Computed values

Formula  Case  Method  Highest occupied level of the slab (after the step, with any gaseous product gone, relative to vacuum) [eV]  Lowest unoccupied level of the slab (after the step, with any gaseous product gone, relative to vacuum) [eV]  Change in the cell's outward dipole (after the step, with any gaseous product gone, from the surface before the step) [e Å]
α-cristobalite SiO2(101) with 4.9 single silanols per nm²  reaction O-H* + SiH3(NMe2) → O-SiH3* + HNMe2 (first ligand exchange), 1.63 nm² cell  r2SCAN+rVV10  -7.95  -1.44  0.21